Simulation summary

compound; symmetry; functional; shear modulus G [GPa]; elastic modulus (E) [GPa]; lab value
Gd₃Sc₂Ga₃O₁₂; No. 230; r2SCAN; 80; 207; Young's modulus 205 GPa (garnet, single crystal)